Task: estimate the r2SCAN+SOC result for the (010) surface of BaPd2Al5 in Immm (18.3 Å film).
Answer: vacuum work function 3.41 eV

Q: What does r2SCAN+rVV10 give for O substituting for F (O_F) (site 1 of 2) in MoMgF6 in C2/m (substituted fraction x = 1/24)?
A: The net spin magnetic moment per cell is 7 μ_B and the highest spin magnetic moment among all atomic sites is 1.259 μ_B.

Task: estimate the DFT-HSE06 result for the neutral Ca vacancy (V_Ca) in MoCaSr2N4 in Pmn21 (32 atoms/cell).
Answer: calculated width of the largest electronic gap close to EF 2.398 eV, calculated ε(lowest unoccupied) − ε(highest occupied) 0.100 eV, net spin magnetic moment per cell 2 μ_B and highest spin magnetic moment among all atomic sites 0.410 μ_B

Task: estimate the mBJ result for CuNO3 (cuprous nitrate) in R-3c.
Answer: photon energy at which the absorption coefficient reaches 10 μm⁻¹ 0.743 eV, reflectivity R(λ = 589 nm) 73.55 %, real refractive index (589 nm) 0.405, extinction coefficient k at 589 nm 2.037, real refractive index (193 nm) 1.767 and extinction coefficient k at 193 nm 0.811

Q: What does HISS give for Cr substituting for Pt (Cr_Pt) in Cu3Au-type Cu3Pt (substituted fraction x = 1/8)?
A: The DOS within ~0.4 eV of EF is 0.208 states/eV per atom, the spin polarisation of the electronic states near the Fermi level is -4.85 %, the net spin magnetic moment per cell is 4.994 μ_B and the highest spin magnetic moment among all atomic sites is 4.089 μ_B.

Task: estimate the DFT (LDA) result for BeSiAs2 in Pmn21 (remark: doubtful: it includes the strain energy of another functional's geometry).
Answer: E_f -0.15 eV per atom

Task: estimate the DFT-HSE06 result for Al3FeSi2 in Pbcn.
Answer: DOS within ~0.4 eV of EF 0.209 states/eV per atom

Task: estimate the DFT-PBEsol result for Lu substituting for vanadium (Lu_V) (5-fold site) in V2O5 (divanadium pentoxide) in P-1 (substituted fraction x = 1/8) (remark: doubtful: it includes the strain energy of another functional's geometry).
Answer: energy of substitution 1.65 eV